SiF4/Mo(111) adsorption system
functional: optB88-vdW//rev-vdW-DF2
remark: the same calculation in rev-vdW-DF2 missed its lab check
adsorption energy (negative values indicate binding): -0.39 eV
formation energy taking HF(g), SiH4(g) and H2(g) as reference states: -5.75 eV